DFT results

2H-AlN, O–O complex (ON–ON), charge -1, spin 1/2, about C1 symmetry, nucleus: Al with 3 N at 1.94 to 1.98 Å and 1 Al at 2.54 Å, 3.0 Å from the atom with the most spin; r2SCAN on HSE06 geometries (remark: this charge is never the stable one); ²⁷Al quadrupolar coupling constant: -9.16 MHz; ∫(ρ↑ − ρ↓) dV over the atom's Voronoi cell: 0.156 electrons
alpha-Al2O3 [R-3c], C on Al's site next to Zr on Al's site, charge +1, spin 1/2, about C3 symmetry, nucleus: Al with 6 O at 1.84 to 1.96 Å, 2.96 Å from the atom with the most spin, mean of 3 alike; DFT-HSE06 (remark: this charge is never the stable one); ²⁷Al quadrupolar coupling constant: 5.44 MHz; asymmetry parameter η: 0.39; ∫(ρ↑ − ρ↓) dV over the atom's Voronoi cell: 0.003 electrons; s-orbital spin population in the atom's PAW sphere: 0.001 electrons; p-projected spin magnetization within the atom's PAW sphere: 0.001 electrons; d-orbital spin population in the atom's PAW sphere: 0.001 electrons